* P substituting for one Ni atom at a depth of 1.7 Å in Ni/Si-terminated NiSi(111), shortest axis b, longest axis c, phosphorus relaxes out of the lattice site: rev-vdW-DF2 (remark: this method missed its lab check on pure metals; a host atom moved far off its site; metastable, as the impurity lies over 1 eV lower away from the site) substitution energy ΔE_sub (P source: PH₃ gas minus 3/2 H₂, Ni sink: bulk ferromagnetic Ni) 1.37 eV, E_seg (vs. equivalent site 4.0 Å deep, negative when this site is preferred) -0.89 eV
* As in place of one Ir atom 1.8 Å below the Ir(100) surface: BEEF-vdW on rescaled rev-vdW-DF2 geometries (remark: the same calculation in rev-vdW-DF2 missed its lab check on pure metals; the real surface reconstructs, unlike this one; metastable, as a structure with a displaced host atom lies lower) reaction energy of As-for-Ir substitution by AsH₃ gas, with 3/2 H₂(g) and solid Ir as by-products 0.58 eV, E_seg (vs. equivalent site 3.8 Å deep, negative when this site is preferred) -0.19 eV